Calculated properties

Compound & Space group & System & Method & Remark & Result \\
\hline
Pb2ZrTiO6 (lead zirconium titanium oxide) & R3m & Pd interstitial defect (Pd(i)), Δμi = 0 for all elements, relative to the elemental phases & HSE06 hybrid DFT & a lower state may be missing; a hybrid suits this metal reservoir poorly; not checked against measurements & formation energy (charge 0, Fermi level at VBM) 2.92 eV \\
beta-Ga2O3 & - & Ag on the Ga site (AgGa), charge 0, spin 1, on the Ga site with 6 O at a mean 2.00 Å, about Cs symmetry, nucleus: O with 3 Ga at 1.87 to 2.08 Å and 1 Ag at 2.12 Å, 2.12 Å from the atom with the most spin & HSE06 hybrid DFT & - & smallest-magnitude principal value of the ¹⁷O hyperfine tensor -14.9 MHz; ¹⁷O A-tensor eigenvalue of intermediate magnitude -14.9 MHz; oxygen-17 hyperfine interaction tensor eigenvalue farthest from zero -63.8 MHz; core-polarization contribution to the ¹⁷O isotropic hyperfine coupling constant 13.6 MHz \\
bixbyite In2O3 & Ia-3 & Al on In's site next to W on In's site, charge +3, C1 symmetry, atom: the defect's Al, with 5 O as neighbours & r2SCAN meta-GGA & - & on-site IFC along the stiffest principal axis (rest of the lattice fixed) 19.9 eV/Å²; on-site force constant along the intermediate principal axis (all other atoms fixed) 14.2 eV/Å²; smallest eigenvalue of the on-site force-constant matrix with all other atoms held fixed 10.9 eV/Å² \\
2H-AlN & - & Na on the Al site (NaAl), charge -1, spin 1/2, about Cs symmetry, nucleus: Na with 4 N at 2.17 to 2.22 Å, part of the defect, 2.22 Å from the atom with the most spin & PBEsol on HSE06 geometries & - & e²qQ/h for ²³Na 4.76 MHz; integrated spin magnetization in the atom's Voronoi volume 0.027 electrons \\
aqueous cleavage of the Si-Si bond of SiH-Si at a corner of a ten-atom cage cut from silicon and capped with H, as on a (111) face (a cluster model of silicon) by F⁻ with NH4⁺ & - & extra explicit H2O: 3, etchant: 1 mol/L, preassociated, pathway: direct, no adduct & LC-ωPBE-D3(BJ)/SMD//B3LYP-D4 & this method missed its lab check; no saddle was found, so a constrained structure stands in for it & ΔG(TS1) vs. separated reactants (Si-F forms, Si-Si breaks, 25 °C) 138.1 kJ/mol \\
amorphous SiO2 with 1.4 free OH per nm² & - & etch step (*O)2SiF2 + HF(g) + H2O(g) → (*O)SiF3 + *OH + H2O(g) (HF breaking the Si-O back bond, with H2O as the proton's relay; once the site has reacted with 1 HF), at the Si that starts bonded to F at 1.58, F at 1.58, O at 1.59 and O at 1.60 Å, whose 1.60 Å bond breaks, 1.45 nm² cell & RPBE//r2SCAN+rVV10 & r2SCAN+rVV10 missed its lab check on barriers; a higher saddle may lie on the way; one patch of a glass that a learned potential made; one site of one small amorphous model; the saddle covers only a later part of the step; the saddle covers only part of the step; the saddle may be that of another motion; the surface is metastable, as it has a lower form & ΔE‡_rev (adsorbed products → TS) 0.82 eV \\
bare amorphous Al2O3 & - & surface O atom (bonded to 2 Al, and to Zn of the adsorbate; 0.3 Å below the adsorbate-free surface's top heavy atom) beside intact adsorbed ZnEt2, coverage 0.90 per nm² & r2SCAN+rVV10 & one small patch, and a learned potential made the glass; at best metastable, as a reacted form is lower; a bond of the surface opens & smallest bond length d(O–Al) 1.71 Å; largest bonded O–Al distance 1.86 Å; surface–adsorbate O–Zn bond length 2.07 Å \\
amorphous InGaZnO4 (a-InGaZnO4) & - & O atom (bonded to 1 In, 1 Ga and 1 Zn; 3.35 Å from the defect) at an O vacancy with one H 2.1 Å away (charge -1; as H on metal; the missing O was bonded to 1 Ga and 2 Zn; the metals nearest to the vacant site are Zn at 1.4 Å, Ga at 1.6 Å, Zn at 2.8 Å, Zn at 3.4 Å and Zn at 3.6 Å) & r2SCAN meta-GGA & not checked against measurements; a learned potential made the glass; metals trap two of the electrons, and in HSE06 such forms are almost never as stable as charge +1; without the cell's charged background, about 0.2 eV higher per unit of positive charge; with the core hole its sign may differ & O 1s XPS binding energy shift (initial-state approximation) referenced to the mean of all O sites in the defect-free film 0.08 eV; change in the atom's initial-state O 1s binding energy on introducing the defect 0.06 eV \\
4H-CSi & P63mc & vanadium on the Si site, 4H polytype, charge 0, spin 1/2, on the quasi-cubic site of Si, about Cs symmetry, nucleus: Si with 4 C at 1.87 to 1.89 Å, 3.09 Å from the atom with the most spin, mean of 2 alike, the higher in isotropic coupling's size of 2 such & DD-PBE0 on HSE06 geometries & the isotropic part lacks core polarization & ²⁹Si a_iso -24.5 MHz; axial spin-dipolar term b of the ²⁹Si A-tensor (A∥ = a_iso + 2b) -1.49 MHz \\
amorphous InGaZnO_x (In/Ga/Zn molar ratio 5/1/6) & - & O atom (bonded to 3 In and 1 Zn; 2.62 Å from the defect) at interstitial H (charge -1; as H on metal; nearest metals Zn at 1.6 Å, Zn at 1.9 Å, In at 2.0 Å, Zn at 2.2 Å and In at 3.4 Å) & LAK on r2SCAN geometries & such values missed their lab check; a learned potential made the glass; usually not the lowest form at this charge & C_Q(¹⁷O) 2.89 MHz \\
Mg3CdTe4 (magnesium cadmium telluride) & P-43m & Ag on the Cd site (AgCd), ordered alloy & r2SCAN+rVV10 & - & Bader charge on Ag for defect charge state q = -1 0.14 e \\
otherwise H-covered Si(110) & - & band of the bend of SiH bonded to Ge and two Si (2 modes per cell) beside the reacting site before the step SiH3CH3(g) → SiH2CH3* + H* (at two bonded surface atoms (bare Ge and bare Ge)), 1.3 nm² cell & DFT (PBEsol) & not checked against measurements; rough, from few k-points & absolute IR intensity A per cell (E ∥ surface, both directions summed) 510 km/mol \\
freestanding anatase (I41/amd) TiO2 (101) slab with 6 cation layers & - & 2×1 cell, bare, 2 Gd on Ti sites and 1 O vacancy per 39 Å² cell, dopants in the outermost cation layer & one-shot HSE06 on r2SCAN+rVV10 orbitals and geometries & not checked against measurements; the k-mesh can miss a band edge; 4f levels left out & IE (dopant-side face) 7.05 eV; E_vac − E_VBM at the far surface 8.39 eV \\
Ge(111), with one H on each top Ge atom & - & etch step (*Ge)GeF3 + F(g) → *Ge• + GeF4(g) (F• breaking the last Ge-Ge back bond; once the site has reacted with 2 HF), 1.25 nm² cell & RPBE//r2SCAN+rVV10 & r2SCAN+rVV10 missed its lab check on barriers; its electronic state is in doubt; no saddle was found; semilocal DFT tends to lower or remove radicals' barriers & overall barrier including desorption (largest rise from any state to a later one) 0.00 eV \\
AbC CbA antiparallel heterostructure with MgCl2 as the upper layer and ZrS2 as the lower layer & - & sites labeled bottom to top, uppercase for anions and lowercase for cations, strained to the same lattice parameter & rev-vdW-DF2 & not checked against measurements & stacking energy ΔE_stack relative to the AbC AcB registry 55.42 meV per unit cell; perpendicular distance between facing atomic planes of neighbouring layers 3.579 Å; out-of-plane potential difference (top minus bottom, in vacuum) 117.8 mV \\
Co(CH2CHCH2)(CO)3 adsorbate on Co(0001) & - & - & rev-vdW-DF2 & a ligand is bound by another atom than usual & change in zero-point energy upon adsorption -0.13 eV; ΔΦ upon adsorption (1 adsorbate per 1.33 nm²) -0.20 eV \\